Simulation summary

r²SCAN ΔSCF on r²SCAN+rVV10 geometries predicts that a Si atom (bonded to 2 C and 2 Cl) of intact adsorbed SiMe2Cl2 on bare Si(100), with buckled dimers (p(2×2)) (coverage 0.85 per nm²) (remark: its lab check passed, but had no case like this; at best metastable, as a reacted form is lower) has an initial-state Si 2p3/2 chemical shift referenced to the substrate signal of 1.96 eV.